{"formula": "C", "sg": "Fd-3m", "case": "Ag on C's site, neutral, 3 unpaired electrons", "xc": "PBEsol", "remark": "from a small supercell, whose images affect the defect strongly", "d_Ag–C (4 nearest C) [Å]": 1.88, "Ag–C stretching force constant for the 4 nearest C neighbors [eV/Å²]": 23.9}